Simulation summary

PtCuAl₄ (001) surface in C2/m, No. 12, 21.1 Å slab by HSE06 -> computed E_gap 0.00 eV
Ca₂CdAsBi (010) surface in Cmc2₁, No. 36, 8.1 Å slab by GW (G0W0 from PBEsol) -> computed E_gap 1.24 eV
Ba₃Mg₃In₂Ga in P-62m, No. 189 by mBEEF -> computed E_gap 0.00 eV
YPt₂Ga, (10-10)-cut slab, thickness: approx. 11 Å, indexing: ordered cell by WC -> computed E_gap 0.00 eV
DyCd₂ in P6/mmm, No. 191 by PBEsol -> computed E_gap 0.00 eV
ordered Mg₀.₈₇₅Hg₀.₁₂₅S₀.₂₅Te₀.₇₅ in Pm, No. 6 by HSE06 -> computed E_gap 1.92 eV
YNbSn (100) surface in P4/nmm, No. 129, 10.4 Å slab by HISS -> computed E_gap 0.00 eV
Ta₄Mo (100) surface in I4/m, No. 87, 18.2 Å slab by LDA (VWN) -> computed E_gap 0.00 eV
Au₄In₄SnBi₃ in Pm, No. 6 by HSEsol -> computed E_gap 0.00 eV
Sr₂PtZn (010) surface in P2₁/m, No. 11, 4.4 Å slab by PBEsol -> computed E_gap 0.00 eV
Na₃NbSe₄ in I-43m, No. 217 by r2SCAN -> computed E_gap 1.58 eV
VHf₂SeS₅ in Cm, No. 8 by LDA -> computed E_gap 0.00 eV
ScNi3PtAu in R3m by r2SCAN+rVV10 -> computed E_gap 0.00 eV
PdF₄, (100)-cut slab, around 12 angstroms thick, outermost fluorine swapped out for chlorine by PBEsol (remark: doubtful: the gap is so narrow that the bands may be crossed or inverted) -> computed E_gap 0.03 eV
RhCu₅ in Cmmm, No. 65 by HISS -> computed E_gap 0.00 eV
Y₂Sc₂CSn₂ (001) surface in I4/mmm, No. 139, 15.5 Å slab by HSE06 (remark: doubtful: the run may have ended in a false, metastable or unconverged electronic or spin state) -> computed E_gap 0.29 eV